Calculations on AlN (P63mc) (wurtzite structure, in biaxial tension in (11-20), equal strains in the plane, free along its normal) with HSE06 on r²SCAN geometries (remark: on a coarse k-mesh that may miss the band edges) yield a band gap (at r2SCAN's highest stress) of 2.34 eV.

With r²SCAN, we obtain for cleavage fracture on a (111) plane decorated with Pb_Si substitutional defects in elemental silicon (Fd-3m, no. 227) (1.95 Pb per nm² or 1 per 4 primitive cells of the plane, neutral cell, cut between atomic planes 2.36 Å apart) (remark: on a k-mesh that may miss the band edges) a computed band gap (at a rigid opening of 0.25 Å) of 0.45 eV, a computed band gap (at a rigid opening of 0.45 Å) of 0.38 eV, a computed band gap (at a rigid opening of 0.6 Å) of 0.32 eV, a computed band gap (at a rigid opening of 0.65 Å) of 0.29 eV, a computed band gap (at a rigid opening of 0.9 Å) of 0.16 eV and a computed band gap (at a rigid opening of 1.4 Å) of 0.00 eV.